First-principles data

We ran r2SCAN+rVV10 on the etch step (*Ge)(*GeF)GeF2 + HCl(g) → (*Ge)GeClF2 + *GeHF (HCl breaking the Ge-Ge chain bond; once the site has reacted with 1 F2) on F/Ge(110) at a coverage of one F on every top-layer Ge atom (computational cell spanning 1.36 nm² in the surface plane) (remark: this method missed its lab check on barriers) and found that its activation energy E$_{a}$ with respect to the adsorbed reactant state is 1.37 eV, its TS energy relative to isolated reactants is 0.96 eV and its back-reaction barrier is 1.35 eV. We ran DFT-r2SCAN on an H atom (of a hydroxyl; nearest O at 0.984 and 1.72 Å; its O has In at 2.12 Å (which has 6 O), In at 2.28 Å (5 O)) at interstitial H (charge -1; as a hydroxyl; nearest metals Ga at 2.4 Å, In at 2.5 Å, In at 2.6 Å, Ga at 2.9 Å and In at 3.1 Å) in amorphous In-Ga-Zn-O (In:Ga:Zn = 3:1:1) (remark: such values missed their lab check, which had only other elements; a learned potential made the glass; it may ionize in a larger cell; metals trap two of the electrons, and in HSE06 such forms are almost never as stable as charge +1; includes a lasting rearrangement of the glass) and found that its ²H NMR quadrupolar coupling parameter C_Q is 0.230 MHz and its asymmetry parameter of the nuclear quadrupole interaction is 0.11. When Al in place of Zr paired with a vacancy of O at the 180° domain wall on (010) in polar orthorhombic (Pca21) ZrO2 (with the tetragonal pattern kept and the polar layers in register, charge +1, defect at (0, 0, 0) and (0.25, -0.25, -0.25) of the non-polar parent's cell, 3-fold O site, one defect per 54 Å² of wall, wall moving with oxygen staying in its cation tetrahedron) is calculated with PBEsol on r2SCAN+rVV10 geometries (remark: not checked against measurements; the wall slides freely from some places; uncorrected for its images' field, which can attract the wall), the highest overall energy barrier for domain-wall motion past the defect in the easier direction is 0.297 eV and the E$_{a}$ for domain-wall motion past the defect (overall, hard direction) is 0.399 eV. We ran rev-vdW-DF2 on the reaction MoO2(acac)2* → MoO(acac)2* + O* on Mo(110) precovered with 9.1 O per nm² (1.75 nm² cell, acac: acetylacetonate) (remark: this method missed its lab check on clean surfaces' barriers; the saddle is mainly another motion than the bond's breaking) and found that its forward barrier E$_{a}$,fwd, referenced to the adsorbed reactant is 0.46 eV and its E$_{TS}$ relative to the gas-phase reactant is -4.65 eV. We ran DFT-HSE06 on $\mathrm{V_{Mg}}$ in MgO (magnesium oxide) (M$_{tot}$ = 1 μ_B at q = -1, M$_{tot}$ = 0 μ_B at q = -2) (remark: such values missed their lab check) and found that its effective harmonic phonon energy of the q = -1 potential energy curve in the -1/-2 configuration coordinate diagram is 50 meV, its Franck–Condon shift d$_{FC}$ in charge state -2, from the geometry of charge state -1 is 1.37 eV, its Huang–Rhys factor S for relaxation in charge state -2 from the geometry of charge state -1 is 20, its effective harmonic phonon energy of the q = -2 potential energy curve in the -1/-2 configuration coordinate diagram is 64 meV and its PL FWHM (0 K, electron capture, initial charge -1) is 0.75 eV. When L12 Al$_{3}$Sc Σ5 (310)[001] STGB containing Mo substituted for Sc (solute coverage 0.95 atoms/nm²) is calculated with DFT-r2SCAN (remark: not checked against measurements), the minimum E$_{seg}$ with respect to an equivalent bulk Al$_{3}$Sc site (negative if bound) is -0.73 eV. We ran r2SCAN-D4//ωB97X-D3(BJ) on the gas-phase ion-pair formation e⁻ + TeH(hmds) → Te(hmds)⁺ + H⁻ + e⁻ (hmds: bis(trimethylsilyl)amido) (remark: not checked against measurements) and found that its thermochemical reaction threshold ΔE(0 K) is 8.86 eV. When a Zn atom (bonded to 4 O; 3.47 Å from the defect) at interstitial H (charge +1; as a hydroxyl; nearest metals Zn at 2.3 Å, Zn at 2.4 Å, Zn at 2.5 Å, Zn at 2.8 Å and In at 3.3 Å) in amorphous oxide of In and Zn in the atomic ratio 1:3 is calculated with HSE06 on r2SCAN geometries (remark: such values missed their lab check; a learned potential made the glass; includes a lasting rearrangement of the glass), the ⁶⁷Zn quadrupole coupling C_Q (eQV_zz/h) is 26.4 MHz. When 4H-SiC (P63mc) doped with selenium to 1.3×10²¹ cm⁻³ (2.78% of the carbon sites) (dopants neutral and periodically repeated, site with 4 Si nearest neighbours (hexagonal), cell held at the undoped r2SCAN lattice, Wyckoff site symmetry m, SOC off) is calculated with LAK on r2SCAN geometries (remark: not checked against measurements; another form is close in energy, and other methods may prefer it), the calculated in-gap impurity band centroid above the valence band edge is 2.10 eV, the calculated bottom of the impurity band in the band gap, measured from the valence band maximum is 1.83 eV, the calculated in-gap impurity band top (VBM = 0) is 2.33 eV, the fractional occupancy f of the in-gap impurity band is 100 %, the degree of localisation on Se of the impurity band in the gap is 3 % and the percentage of the dopant-induced band in the gap residing on the atoms next to selenium is 24 %. We ran ωB97M-V/SMD//B3LYP-D4 on the aqueous oxidation of the Si-P bond of SiH2(OH)-PH2 (a cluster model of phosphorus-doped silicon) by H2SO5 (3 extra explicit H2O, preassociated etchant at 1 mol/L, multistep oxidation) (remark: this method missed its lab check) and found that its electronic energy of the third intermediate relative to the separated reactants (adduct after the oxidant has split) is -401.8 kJ/mol, its electronic energy of TS4 (Si–P bond cleavage) relative to the separated reactants is -401.9 kJ/mol and its electronic energy ΔE of the product complex referenced to the free reactants is -468.4 kJ/mol. When the aqueous cleavage of the Hf-N bond of HfF3-NH2 (a cluster model of the oxidised surface of a nitride of Hf) by HCl (3 further explicit waters, etchant at 1 mol/L, its parts already together, a path on which the metal first binds the new group) is calculated with DLPNO-CCSD(T)/CBS//B3LYP-D4 plus ωB97M-V/SMD solvation (remark: this method missed its lab check; the metal has fewer neighbors than in many solids, so may react far more easily than its film; the metal may hold too few waters; ωB97M-V's barriers on metals are below measured ones), the ΔG‡ at 25 °C (maximum rise in G from the reactants or any prior minimum) is 44.9 kJ/mol and the log₁₀(k$_{TST}$/s⁻¹) per bond (25 °C, [preassociated etchant] = 1 M) is 4.9. We ran r2SCAN+rVV10 on a shorted capacitor of tetragonal (P4mm) PbTiO3 (001) between Au(001) electrodes (17 cation planes thick, ending in PbO, fcc Au strained to fit the film, abrupt single-domain model) (remark: the same calculation in HSE06 missed its lab check; the electrode is strained by up to 5.7%) and found that its n-type Schottky barrier with polarisation pointing away from the interface is 1.53 eV, its electron Schottky barrier height with polarization pointing toward the interface is 0.42 eV, its hole SBH at the interface on the tail side of the polarization vector is 0.44 eV and its hole barrier Φ$_{h}$ at the interface with positive bound polarization charge is 1.56 eV. We ran DFT-HSE06 on cobalt interstitial migration in GaP (gallium phosphide) (path: the lowest for long-range travel, charge +1) (remark: not checked against measurements) and found that its migration barrier is 0.65 eV. When solid Fe(C5Me5)(C4H4N) (C4H4N has SMILES c1cc[n-]c1) (disordered molecular crystal modeled as ordered, space group P21/c, 4 formula units in the primitive cell) is calculated with rev-vdW-DF2 (remark: this method missed its lab check on differences between like compounds), the ΔZPVE (solid → vapor) is -3.8 kJ/mol. We ran DFT-r2SCAN on an In atom (bonded to 6 O; 3.90 Å from the defect) at an O vacancy (charge +2; the missing O was bonded to 2 In and 1 Ga; nearest metals In at 2.3 Å, In at 2.4 Å, Ga at 3.3 Å, In at 3.4 Å and In at 3.6 Å) in amorphous oxide of In and Ga in the atomic ratio 1:1 (remark: not checked against measurements; a learned potential made the glass; without the cell's charged background, about 0.2 eV higher per unit of positive charge; with the core hole its sign may differ) and found that its initial-state ΔBE(In 1s) vs. the In mean in the defect-free film is 0.26 eV and its initial-state In 1s core-level binding energy shift relative to the same atom in the defect-free structure is 0.13 eV. When the band of the Al-O stretch of OH bonded to two Al and Ru (2 modes per cell) at the reacting site after the step O-H* + Ru(EtCp)2 → O-Ru(EtCp)* + EtCpH on (0001)-oriented α-Al$_{2}$O$_{3}$ with a hydroxylated surface (15.3 bridging OH sites/nm²) (cell covering 1.4 square nanometres) is calculated with rev-vdW-DF2 (remark: the product may have lower forms), the average length of the stretching bonds is 1.850 angstrom. When an O atom (bonded to 4 In; 3.37 Å from the defect) at an O vacancy holding two H (charge +2; as one H on metal and a hydroxyl; the missing O was bonded to 3 In and 1 Ga; nearest metals Ga at 1.8 Å, In at 2.2 Å, In at 2.5 Å, In at 2.8 Å and In at 3.6 Å) in amorphous In-Ga-Zn-O (In:Ga:Zn = 10:1:1) is calculated with HSE06 on r2SCAN geometries (remark: such values missed their lab check; a learned potential made the glass; includes a lasting rearrangement of the glass), the nuclear quadrupole coupling constant C_Q of ¹⁷O is 0.53 MHz. We ran r2SCAN+rVV10 with HSE06 band edges on $\mathrm{Bi_{S}}$ in galena (lead sulfide) (remark: this method missed its lab check) and found that its most positive stable charge state is 0.00 e and its lowest thermodynamically stable charge state is -1 e. We ran transition-state theory on RPBE with PBEsol's prefactor on a single antimony adatom at the B-type step edge, with its triangular microfacet, on hafnium (0001) (remark: the same calculation in r2SCAN+rVV10 missed its lab check on barriers; only a scale, as the barrier is under 3 kT) and found that its terrace hopping rate per path at 250 °C is 1.1e+11 s⁻¹ and its terrace hopping rate per path at 400 °C is 2.1e+11 s⁻¹. We ran r2SCAN molecular dynamics on the recoil ejection of F from the surface of initially bare Al(110), then modified (added F: 26.7 per nm²) (kick along the outward normal to the F atom, which has 2 F-Al bonds to the surface and is outermost, 0.90 nm² cell at 0 K) (remark: not checked against measurements) and found that its estimated outward translational energy of the desorbed F atom after a recoil of 9.202 eV is 0.33 eV and its estimated outward translational energy of the desorbed F atom after a recoil of 11.32 eV is 2.71 eV. We ran DFT-PBEsol on the band of the torsion of OH bonded to Si (mixed with the bend of OH bonded to Hf; one mode per cell) at the reacting site after the step O-Hf(C5H5)(OH)2* + H2O → O-Hf(OH)3* + CpH (earlier: HfCp(NMe2)3 binds at O-H and loses NMe2 as HNMe2, then H2O replaces the grafted group's NMe2 with OH, releasing HNMe2 (twice)) on α-cristobalite SiO2(101) with 4.9 single silanols per nm² (1.6 nm² cell) (remark: not checked against measurements; the product may have lower forms) and found that its per-cell infrared absorption intensity for light polarized normal to the surface is 0.4 km/mol. When hydrogen interstitial at a perfect basal screw dislocation with b = 1/3⟨11-20⟩ in GaN (gallium nitride) in P6$_{3}$mc, #186 (Burgers vector 1/3⟨11-20⟩, line along ⟨11-20⟩, core structure: shuffle set, in the middle of a six-membered ring, one defect per 12.7 Å of line) is calculated with dielectric-dependent r2SCAN hybrid on r2SCAN geometries (remark: the same calculation in r2SCAN missed its lab check in Si), the defect–dislocation binding energy for q = +1, positive for attraction is 1.69 eV. When RuCp2 adsorbed on Ru(10-15) precovered with 8.9 O per nm² (1.69 nm² of surface per periodic cell) is calculated with rev-vdW-DF2 (remark: this method missed its lab check on clean surfaces; the layer rearranges into a higher form than its reference, and a lower one may exist; an adsorbate's ring lies on the surface, and has nearly left its metal; an adsorbed state may be short-lived; the layer has a lower arrangement that the search missed; the search may have missed a lower arrangement of the layer), the ΔE$_{ads}$ relative to the clean surface (positive = weaker adsorption) is 1.15 eV. When the reaction SiH3* → SiH2* + H* (decomposition of an adsorbed fragment; the group's H moves to a surface C atom that is bonded to its site) at two bonded surface atoms (C-SiH3 and bare C) on otherwise H-covered diamond(110) (1.07 nm² cell) is calculated with HSE06-D3(BJ)//r2SCAN+rVV10 with a CCSD(T) cluster correction (remark: not checked against measurements; the reference surface relaxed to a lower form), the ΔE$_{rxn}$ (product minus reactant energy) is -0.22 eV. When a shorted capacitor of polar (Pca21) Hf0.5Zr0.5O2 (111) between Ir(111) electrodes (6 cation planes thick, ordered alloy, fcc Ir strained to fit the film, abrupt single-domain model, polarization counted from cubic fluorite, with 1/2 O added and 1/2 H added for each outermost cation at its top interface, polarized away from the top interface) is calculated with r2SCAN+rVV10 (remark: not checked against measurements), the zero-field surface-normal polarization of the local structure at mid-thickness (cubic fluorite taken as P = 0) is 28.7 μC cm⁻², the electric displacement at the centre of the film is 27.8 μC cm⁻², the out-of-plane strain ε$_{zz}$ in the middle of the film (vs. bulk at the same in-plane lattice constants) is 0.1 % and the average out-of-plane polar cation–anion displacement in the bulk is 0.17 angstrom. We ran HSE06 + transition-state theory with a kT/h prefactor on an In dangling bond with two As and two O back-bonds close to the interface between Al$_{2}$O$_{3}$ and the In-terminated InAs(001) surface (1.0 Å into the InAs from interface 1, the upper cation-terminated (001) face of InAs against Al2O3, total charge +1, reaction: In-H + H on an anion → bare In + H2) (remark: one path at one site in one model; may include a change elsewhere in the stack; not checked against measurements) and found that its zero-point-corrected log10 of the reverse reaction rate in s⁻¹ at 125 °C is -1.1 and its zero-point-corrected log10 of the reverse reaction rate in s⁻¹ at 400 °C is 4.9. We ran DFT-r2SCAN on an In atom (neighbours O at 2.11, 2.13, 2.20, 2.24, 2.25 and 2.38 Å; nearest metal Ga at 3.04 Å; 3.68 Å from the defect) at interstitial H (charge 0; as a hydroxyl; nearest metals Ga at 2.4 Å, Zn at 2.6 Å, In at 2.7 Å, Ga at 3.2 Å and Zn at 3.2 Å) in a-InGaZnO$_{4}$ (low density, 4.75 g/cc) (remark: a learned potential made the glass; it may ionize in a larger cell) and found that its s-projected atomic spin population (PAW sphere) is 0.008 electrons, its l = 1 projected spin population in the atom's PAW augmentation sphere is 0.000 electrons and its n$_{d}$↑ − n$_{d}$↓ in the atom's PAW sphere is 0.001 electrons. We ran LDA on r2SCAN+rVV10 geometries on a free-standing ZrO$_{2}$ slab (parent phase: antipolar orthorhombic Pbca, orientation: (001), cation layers: 6) (indexed using lattice parameters 10.1, 5.3 and 5.1 Å, applied biaxial strain of +3%, nothing adsorbed) (remark: not checked against measurements; it may have no barrier to the lower form; only metastable) and found that its surface energy per unit area (mean of both faces, relative to the equally strained crystal) is 1.7 J m⁻², its total energy referenced to the zero-strain bulk monoclinic phase (space group P21/c) is 654.7 meV per cation and its vacuum-level difference ΔE$_{vac}$ between the two sides (absolute value) is 0.01 eV. We ran r2SCAN + Landauer transport on substitutional Ti on Al sites at the Σ3 (111)[1$\bar{1}$0] STGB in CsCl-structured RuAl (solute coverage 3.24 atoms/nm²) (remark: this method missed its lab check on pure metals' clean boundaries; the solute hardly binds there; the solute's site lies off the boundary plane; may not be converged) and found that its additional specific resistance due to the solute is -0.040 fΩ m², its resistance-area product is 1.47 fΩ m², its mean probability of electron backscattering at the interface is 67.1 % and its G/A (Landauer) is 0.4570 ×10¹⁵ S/m². When SiH$_{3}$CH$_{3}$(ads) → SiH$_{2}$CH$_{3}$(ads) + H(ads) on Me-amd-precovered (1.9 nm⁻²) Ni/Si-terminated NiSi(111) (1.54 nm² cell, Me-amd: N,N'-dimethylacetamidinate) is calculated with harmonic transition-state theory on RPBE//rev-vdW-DF2 (remark: the search may have missed a lower arrangement of the layer; the reactant is unbound in this method, so this means little), the log10 of the forward rate constant in s⁻¹ at 200 °C is 9.1, the log10 of the forward rate constant in s⁻¹ at 300 °C is 9.5 and the log10 of the forward rate constant in s⁻¹ at 400 °C is 9.7. When Si-terminated NbSi$_{2}$(10$\bar{1}$2) with 3.9 Si per nm² preadsorbed plus adsorbed atomic N (1.53 nm² of surface per periodic cell) is calculated with r2SCAN+rVV10//rev-vdW-DF2 (remark: the same calculation in rev-vdW-DF2 missed its lab check on clean surfaces; the surface itself rearranges; the search may have missed a lower arrangement of the layer), the formation energy relative to NH$_{3}$(g) and H$_{2}$(g) is 0.00 eV and the ΔE$_{ads}$ relative to the clean surface (positive = weaker adsorption) is 0.28 eV. When an ordered monolayer of the phosphonic acid C11H26NO3P (R-PO(OH)2 → RPO3H* + ½ H2, R = 11-aminoundecyl) on clean Pt(111) single-crystal surface (grafting density 4.28 molecules/nm², 2 per simulation cell) is calculated with r2SCAN+rVV10 on rev-vdW-DF2 geometries (remark: not checked against measurements), the energy of reaction per attached molecule starting from the unfunctionalised substrate and the gas (negative if downhill) is -1.93 eV and the Φ$_{bare}$ is 5.84 eV.